{"compound": "RuKO3", "space_group": "P2_1/m, monoclinic", "method": "GGA-PBEsol", "remark": "doubtful: two programs disagree under PBEsol", "spin polarisation near the Fermi level [%]": 21.70}
{"compound": "CuCoNiW", "space_group": "F-43m, cubic", "method": "HSE", "spin polarisation near the Fermi level [%]": 67.38}
{"compound": "Fe4EuCaSi4", "space_group": "Cmmm, orthorhombic", "system": "(010) biaxial strain, ε = -1%", "method": "SCAN+rVV10", "spin polarisation near the Fermi level [%]": -6.63, "largest spin moment on one atom [μB]": 6.458}
{"compound": "Fe6MnGe", "space_group": "P-6m2, hexagonal", "system": "ε_[11-20] = +2.4%, uniaxial", "method": "HSE", "spin polarisation near the Fermi level [%]": -32.41, "largest spin moment on one atom [μB]": 3.772}